Computed values

crystal	space group	case	functional	remark	result
lead(II) zirconate	Pnma	electron carriers	HSE06+SOC	-	Seebeck coefficient S at T = 300 K and doping concentration 1e+18 cm⁻³ -388 uV/K; Seebeck coefficient S at T = 300 K and doping concentration 1e+19 cm⁻³ -200 uV/K; Seebeck coefficient S at T = 300 K and doping concentration 1e+20 cm⁻³ -70 uV/K; Seebeck coefficient S at T = 300 K and doping concentration 1e+21 cm⁻³ -34 uV/K
Zn$_{3}$HgSe$_{4}$	Pmn2$_{1}$	p-type carriers	r²SCAN+SOC	-	Seebeck coefficient S at T = 300 K and doping concentration 1e+18 cm⁻³ 450 uV/K; Seebeck coefficient S at T = 300 K and doping concentration 1e+19 cm⁻³ 265 uV/K; Seebeck coefficient S at T = 300 K and doping concentration 1e+20 cm⁻³ 128 uV/K; Seebeck coefficient S at T = 300 K and doping concentration 1e+21 cm⁻³ 43 uV/K
Zr$_{3}$O$_{3}$N$_{2}$	Cm	electron carriers	r²SCAN+SOC	-	Seebeck coefficient S at T = 300 K and doping concentration 1e+18 cm⁻³ -584 uV/K; Seebeck coefficient S at T = 300 K and doping concentration 1e+19 cm⁻³ -386 uV/K; Seebeck coefficient S at T = 300 K and doping concentration 1e+20 cm⁻³ -195 uV/K; Seebeck coefficient S at T = 300 K and doping concentration 1e+21 cm⁻³ -67 uV/K
Cs2NaBiCl6	Fm-3m	holes	r²SCAN+SOC	-	Seebeck coefficient S at T = 300 K and doping concentration 1e+18 cm⁻³ 730 uV/K; Seebeck coefficient S at T = 300 K and doping concentration 1e+19 cm⁻³ 531 uV/K; Seebeck coefficient S at T = 300 K and doping concentration 1e+20 cm⁻³ 332 uV/K; Seebeck coefficient S at T = 300 K and doping concentration 1e+21 cm⁻³ 128 uV/K
Rb$_{2}$O$_{2}$H$_{2}$SeCl$_{4}$	Cmc2$_{1}$	p-type carriers	HSE06+SOC	-	Seebeck coefficient S at T = 300 K and doping concentration 1e+18 cm⁻³ 600 uV/K; Seebeck coefficient S at T = 300 K and doping concentration 1e+19 cm⁻³ 403 uV/K; Seebeck coefficient S at T = 300 K and doping concentration 1e+20 cm⁻³ 215 uV/K; Seebeck coefficient S at T = 300 K and doping concentration 1e+21 cm⁻³ 76 uV/K
caesium beryllium phosphate	Pnma	electron carriers	r²SCAN+SOC	-	Seebeck coefficient S at T = 300 K and doping concentration 1e+18 cm⁻³ -403 uV/K; Seebeck coefficient S at T = 300 K and doping concentration 1e+19 cm⁻³ -212 uV/K; Seebeck coefficient S at T = 300 K and doping concentration 1e+20 cm⁻³ -69 uV/K
Bi$_{2}$TeS$_{2}$	R3m	electron carriers	HSE06+SOC	-	Seebeck coefficient S at T = 300 K and doping concentration 1e+18 cm⁻³ -283 uV/K; Seebeck coefficient S at T = 300 K and doping concentration 1e+19 cm⁻³ -117 uV/K; Seebeck coefficient S at T = 300 K and doping concentration 1e+20 cm⁻³ -48 uV/K
CaBaAs$_{2}$	P$\bar{6}$2m	p-type carriers	HSE06+SOC	-	Seebeck coefficient S at T = 300 K and doping concentration 1e+18 cm⁻³ 431 uV/K; Seebeck coefficient S at T = 300 K and doping concentration 1e+19 cm⁻³ 238 uV/K; Seebeck coefficient S at T = 300 K and doping concentration 1e+20 cm⁻³ 89 uV/K; Seebeck coefficient S at T = 300 K and doping concentration 1e+21 cm⁻³ 38 uV/K
tungstia	P2$_{1}$/c	p-type carriers	HSE06+SOC	-	Seebeck coefficient S at T = 300 K and doping concentration 1e+18 cm⁻³ 717 uV/K; Seebeck coefficient S at T = 300 K and doping concentration 1e+19 cm⁻³ 519 uV/K; Seebeck coefficient S at T = 300 K and doping concentration 1e+20 cm⁻³ 322 uV/K; Seebeck coefficient S at T = 300 K and doping concentration 1e+21 cm⁻³ 134 uV/K
SnBa$_{3}$P$_{3}$	P2$_{1}$/c	electron carriers	HSE06+SOC	-	Seebeck coefficient S at T = 300 K and doping concentration 1e+18 cm⁻³ -527 uV/K; Seebeck coefficient S at T = 300 K and doping concentration 1e+19 cm⁻³ -331 uV/K; Seebeck coefficient S at T = 300 K and doping concentration 1e+20 cm⁻³ -154 uV/K; Seebeck coefficient S at T = 300 K and doping concentration 1e+21 cm⁻³ -47 uV/K
MgY$_{4}$Se$_{7}$	Cm	electron carriers	r²SCAN+SOC	The undoped crystal's own electrons and holes change the coefficient by 10 μV/K or more up to 10¹⁸ per cm³ at 900 K, and the second set's often at heavier doping and lower temperature too. Those values hang on the gap, and on giving electrons and holes the same relaxation time. r2SCAN usually makes a gap too narrow. HSE06 gives these bands a gap of 1.31 eV	Seebeck coefficient S at T = 300 K and doping concentration 1e+18 cm⁻³ -461 uV/K; Seebeck coefficient S at T = 300 K and doping concentration 1e+19 cm⁻³ -267 uV/K; Seebeck coefficient S at T = 300 K and doping concentration 1e+20 cm⁻³ -99 uV/K
Nb$_{2}$SrBa$_{3}$O$_{9}$	P6$_{3}$/mmc	p-type carriers	r²SCAN+SOC	-	Seebeck coefficient S at T = 300 K and doping concentration 1e+18 cm⁻³ 643 uV/K; Seebeck coefficient S at T = 300 K and doping concentration 1e+19 cm⁻³ 445 uV/K; Seebeck coefficient S at T = 300 K and doping concentration 1e+20 cm⁻³ 248 uV/K; Seebeck coefficient S at T = 300 K and doping concentration 1e+21 cm⁻³ 71 uV/K
Ca$_{3}$SrSi$_{2}$	Pmc2$_{1}$	p-type carriers	HSE06+SOC	-	Seebeck coefficient S at T = 300 K and doping concentration 1e+18 cm⁻³ 478 uV/K; Seebeck coefficient S at T = 300 K and doping concentration 1e+19 cm⁻³ 284 uV/K; Seebeck coefficient S at T = 300 K and doping concentration 1e+20 cm⁻³ 122 uV/K; Seebeck coefficient S at T = 300 K and doping concentration 1e+21 cm⁻³ 39 uV/K
Ga$_{3}$LaSrO$_{7}$	Cmm2	p-type carriers	HSE06+SOC	-	Seebeck coefficient S at T = 300 K and doping concentration 1e+18 cm⁻³ 607 uV/K; Seebeck coefficient S at T = 300 K and doping concentration 1e+19 cm⁻³ 410 uV/K; Seebeck coefficient S at T = 300 K and doping concentration 1e+20 cm⁻³ 224 uV/K; Seebeck coefficient S at T = 300 K and doping concentration 1e+21 cm⁻³ 91 uV/K
ReLa$_{3}$O$_{8}$	Cmcm	electron carriers	HSE06+SOC	-	Seebeck coefficient S at T = 300 K and doping concentration 1e+18 cm⁻³ -670 uV/K; Seebeck coefficient S at T = 300 K and doping concentration 1e+19 cm⁻³ -472 uV/K; Seebeck coefficient S at T = 300 K and doping concentration 1e+20 cm⁻³ -275 uV/K; Seebeck coefficient S at T = 300 K and doping concentration 1e+21 cm⁻³ -90 uV/K
Ag$_{2}$BaGeSe$_{4}$	I222	electron carriers	HSE06+SOC	-	Seebeck coefficient S at T = 300 K and doping concentration 1e+18 cm⁻³ -398 uV/K; Seebeck coefficient S at T = 300 K and doping concentration 1e+19 cm⁻³ -212 uV/K; Seebeck coefficient S at T = 300 K and doping concentration 1e+20 cm⁻³ -76 uV/K
SnGe$_{3}$Te$_{4}$	Pmn2$_{1}$	electron carriers	r²SCAN+SOC	The undoped crystal's own electrons and holes change the coefficient by 10 μV/K or more up to 10¹⁸ per cm³ at 600 K and up to 10¹⁹ at 900 K, and the second set's often at heavier doping and lower temperature too. Those values, of which some even have their sign reversed, hang on the gap, and on giving electrons and holes the same relaxation time. r2SCAN usually makes a gap too narrow. HSE06 gives these bands a gap of 0.64 eV	Seebeck coefficient S at T = 300 K and doping concentration 1e+18 cm⁻³ -475 uV/K; Seebeck coefficient S at T = 300 K and doping concentration 1e+19 cm⁻³ -292 uV/K; Seebeck coefficient S at T = 300 K and doping concentration 1e+20 cm⁻³ -166 uV/K; Seebeck coefficient S at T = 300 K and doping concentration 1e+21 cm⁻³ -70 uV/K
anhydrous magnesium sulfate	Cmcm	electron carriers	HSE06+SOC	-	Seebeck coefficient S at T = 300 K and doping concentration 1e+18 cm⁻³ -401 uV/K; Seebeck coefficient S at T = 300 K and doping concentration 1e+19 cm⁻³ -210 uV/K; Seebeck coefficient S at T = 300 K and doping concentration 1e+20 cm⁻³ -67 uV/K
Li$_{2}$B$_{6}$O$_{9}$F$_{2}$	Cc	p-type carriers	HSE06+SOC	The holes are so heavy that they may hop rather than move in bands, which the calculation assumes	Seebeck coefficient S at T = 300 K and doping concentration 1e+18 cm⁻³ 729 uV/K; Seebeck coefficient S at T = 300 K and doping concentration 1e+19 cm⁻³ 530 uV/K; Seebeck coefficient S at T = 300 K and doping concentration 1e+20 cm⁻³ 331 uV/K; Seebeck coefficient S at T = 300 K and doping concentration 1e+21 cm⁻³ 130 uV/K
aluminum orthotantalate	Pnc2	p-type carriers	r²SCAN+SOC	-	Seebeck coefficient S at T = 300 K and doping concentration 1e+18 cm⁻³ 631 uV/K; Seebeck coefficient S at T = 300 K and doping concentration 1e+19 cm⁻³ 434 uV/K; Seebeck coefficient S at T = 300 K and doping concentration 1e+20 cm⁻³ 241 uV/K; Seebeck coefficient S at T = 300 K and doping concentration 1e+21 cm⁻³ 83 uV/K
NbIrSr$_{2}$O$_{6}$	C2/m	p-type carriers	r²SCAN+SOC	The undoped crystal's own electrons and holes change the coefficient by 10 μV/K or more up to 10¹⁸ per cm³ at 900 K, and the second set's often at heavier doping and lower temperature too. Those values hang on the gap, and on giving electrons and holes the same relaxation time. r2SCAN usually makes a gap too narrow. HSE06 gives these bands a gap of 2.55 eV	Seebeck coefficient S at T = 300 K and doping concentration 1e+18 cm⁻³ 736 uV/K; Seebeck coefficient S at T = 300 K and doping concentration 1e+19 cm⁻³ 538 uV/K; Seebeck coefficient S at T = 300 K and doping concentration 1e+20 cm⁻³ 341 uV/K; Seebeck coefficient S at T = 300 K and doping concentration 1e+21 cm⁻³ 157 uV/K
InAg$_{2}$BSe$_{4}$	I$\bar{4}$	p-type carriers	r²SCAN+SOC	The undoped crystal's own electrons and holes change the coefficient by 10 μV/K or more up to 10¹⁸ per cm³ at 900 K, and the second set's often at heavier doping and lower temperature too. Those values hang on the gap, and on giving electrons and holes the same relaxation time. r2SCAN usually makes a gap too narrow. HSE06 gives these bands a gap of 1.51 eV	Seebeck coefficient S at T = 300 K and doping concentration 1e+18 cm⁻³ 600 uV/K; Seebeck coefficient S at T = 300 K and doping concentration 1e+19 cm⁻³ 404 uV/K; Seebeck coefficient S at T = 300 K and doping concentration 1e+20 cm⁻³ 224 uV/K; Seebeck coefficient S at T = 300 K and doping concentration 1e+21 cm⁻³ 98 uV/K
CdHgOSe	Pca2$_{1}$	electron carriers	HSE06+SOC	-	Seebeck coefficient S at T = 300 K and doping concentration 1e+18 cm⁻³ -127 uV/K; Seebeck coefficient S at T = 300 K and doping concentration 1e+19 cm⁻³ -47 uV/K
LaInWO6	P-31c	holes	r²SCAN+SOC	The holes are so heavy that they may hop rather than move in bands, which the calculation assumes	Seebeck coefficient S at T = 300 K and doping concentration 1e+18 cm⁻³ 750 uV/K; Seebeck coefficient S at T = 300 K and doping concentration 1e+19 cm⁻³ 552 uV/K; Seebeck coefficient S at T = 300 K and doping concentration 1e+20 cm⁻³ 355 uV/K; Seebeck coefficient S at T = 300 K and doping concentration 1e+21 cm⁻³ 168 uV/K